formula & system & functional & remark & result \\
\hline
the reaction N2* → 2 N* on Rh(111) precovered with 9.9 O per nm² & 1.01 nm² cell & r2SCAN+rVV10//rev-vdW-DF2 & not checked against measurements; the layer rearranges into a higher form than its reference, and a lower one may exist; the search may have missed a lower arrangement of the layer; the slab's lower magnetic state isn't used & reaction energy at infinite separation of the adsorbed species 2.22 eV \\
gas-phase dissociative ionization e⁻ + Pd(allyl)(NH2) → Pd(allyl) + NH2⁺ + 2 e⁻ & - & ωB97M-V//ωB97X-D3(BJ) & not checked against measurements; unsure, as CCSD(T) disagrees & 0 K thermochemical threshold energy 13.84 eV \\
NH$_{3}$/C54-TiSi$_{2}$(111) (Si-terminated) & - & rev-vdW-DF2 & this method missed its lab check & E$_{ad}$ (negative = bound) -0.69 eV \\
O_i in amorphous InGaZnO$_{4}$ with a low mass density of 5.24 g/cm³ & at a site where it rests at charge 0 as a peroxide ion, with O bonded to Ga at 1.93 Å, Zn at 2.25 Å, In at 2.48 Å, and O bonded to Zn at 2.11 Å, In at 2.15 Å, Zn at 2.38 Å & hybrid DFT (HSE06) & a learned potential made the glass; not checked against measurements, and a related check on crystals missed; a single hole may be bound too weakly; one site in one model; a lower form of another sort isn't counted & effective correlation energy U -0.67 eV \\
NaCl-type Al$_{0.75}$Sc$_{0.25}$N with Y substituting 12.5% of the cations & stress-free, one quasi-random Al30Sc12Y6N48 cell & r2SCAN+rVV10 & - & average Bader charge per Al atom 2.51 e; average Bader charge per Sc atom 1.89 e; average Bader charge per Y atom 1.96 e; average Bader charge per N atom -2.29 e \\
bcc Mo(110) under a thin melt-quenched Ru layer & layer of 28 atoms per nm², mean of 2 samples, 112 Å² surface cell & PBEsol + Boltzmann transport & the same calculation in r2SCAN missed its lab check; a learned potential made the layer; so thin a layer can crystallize, which makes the result depend on the cell; the samples are probably one ordered structure & diffusivity of surface scattering, 1 - p (0 if perfectly specular) 0.437; (ρ$_{film}$ − ρ$_{0}$)·t/2 for a thick film with two identical surfaces, averaged over current directions 4.48 μΩ cm nm; thickness-normalised excess resistivity Δρ·d for one surface of a thick film, current in the [001] direction 5.56 μΩ cm nm; thickness-normalised excess resistivity Δρ·d for one surface of a thick film, current in the [1$\bar{1}$0] direction 3.38 μΩ cm nm \\
amorphous Al$_{2}$O$_{3}$ with 7.2 OH/nm² & reaction O-H* + B2H6 → O-B2H5* + H2, 1.11 nm² cell & HSE06-D3(BJ)//r2SCAN+rVV10 & r2SCAN+rVV10 missed its lab check on barriers; a higher saddle may lie on the way; includes a surface proton's move; one patch of a glass that a learned potential made; other bonds change too; the slab has a lower form & E$_{TS}$ − E$_{IS}$, with the adsorbed state as initial state (IS) 0.91 eV \\
isolated Rb⁰–Ru⁰ atom pair & lowest electronic state found, relative to the separate atoms & scalar-relativistic r2SCAN & not checked against measurements & V(r = 2.2 Å) 0.285 eV; V(r = 2.4 Å) -0.282 eV; V(r = 2.6 Å) -0.645 eV \\